Calculations on tetragonal Y5InGe2 (yttrium indium germanide) (space group I4/mcm) with r2SCAN yield a worst-axis ρ_0λ of 51.3 ×10⁻¹⁶ Ω m² and a degree of spin polarization of the current of -26 %. With r2SCAN, we obtain for orthorhombic MnNiP2 (manganese nickel phosphide) (space group Pmc2_1) a worst-axis ρ_0λ of 64.5 ×10⁻¹⁶ Ω m². Calculations on tetragonal intermetallic Sr2Pd3CuAl4 (space group P-4m2) with r2SCAN yield a worst-axis ρ_0λ of 23.0 ×10⁻¹⁶ Ω m². Calculations on tetragonal Ca2Cu3GaGe4 (calcium copper gallium germanide) (space group P-4m2) with r2SCAN yield a worst-axis ρ_0λ of 83.7 ×10⁻¹⁶ Ω m². With r2SCAN, we obtain for monoclinic intermetallic BaAu11In (space group C2/m) a worst-axis ρ_0λ of 24.4 ×10⁻¹⁶ Ω m². With r2SCAN+rVV10, we obtain for 1T'-WTe2 (space group P21/m) a worst-axis ρ_0λ of 456 ×10⁻¹⁶ Ω m². With r2SCAN, we obtain for La2YCu2Al7 (space group R-3m) a worst-axis ρ_0λ of 28.7 ×10⁻¹⁶ Ω m². Calculations on monoclinic Ti2Se (titanium selenide) (space group C2/m) with r2SCAN yield a worst-axis ρ_0λ of 87.2 ×10⁻¹⁶ Ω m². Calculations on monoclinic intermetallic Pd5Au7 (space group C2/m) with r2SCAN yield a worst-axis ρ_0λ of 16.1 ×10⁻¹⁶ Ω m². With r2SCAN, we obtain for orthorhombic intermetallic LaYNiCu (space group Amm2) a worst-axis ρ_0λ of 18.2 ×10⁻¹⁶ Ω m². Calculations on Ca2Zn2Sn (space group Immm) with r2SCAN yield a worst-axis ρ_0λ of 26.7 ×10⁻¹⁶ Ω m². Calculations on tetragonal intermetallic ZrMnRu2 (space group P4/mmm) with r2SCAN yield a worst-axis ρ_0λ of 13.2 ×10⁻¹⁶ Ω m² and a degree of spin polarization of the current of -4 %. Calculations on orthorhombic intermetallic NiRu5Ga6 (space group Immm) with r2SCAN yield a worst-axis ρ_0λ of 12.8 ×10⁻¹⁶ Ω m². With r2SCAN+U, we obtain for monoclinic FeRhO4 (iron rhodium oxide) (space group P2_1/c) a worst-axis ρ_0λ of 57.0 ×10⁻¹⁶ Ω m² and a degree of spin polarization of the current of 94 %. Calculations on tetragonal La2NbIr4Ge3 (lanthanum niobium iridium germanide) (space group P-4m2) with r2SCAN yield a worst-axis ρ_0λ of 58.8 ×10⁻¹⁶ Ω m². Calculations on orthorhombic Cu2PtSi (copper platinum silicide) (space group Immm) with r2SCAN yield a worst-axis ρ_0λ of 16.4 ×10⁻¹⁶ Ω m².